Calculated properties

orthorhombic Pca2_1 Hf0.5Zr0.5O2 with Gd and Ge on 6.25% and 3.12% of the cation sites and compensating V_O on 1.56% of the O sites, stress-free, one quasi-random Zr15Hf14Gd2GeO63 cell, lowest unconstrained path found for polarization reversal in 32 formula units / PBEsol (remark: not checked against measurements) / activation barrier for ferroelectric switching 27.6 meV per formula unit